DFT results

When InAs (F-43m) is measured, the formation enthalpy is -58.6 kJ/mol (298 K). Within r2SCAN+rVV10, wurtzite InAs (No. 186) is found to have an energy of formation of -0.35 eV/atom.
Li2ThAs2 (P-3m1) was studied in r²SCAN, where its volume equals 22.4 Å³/atom.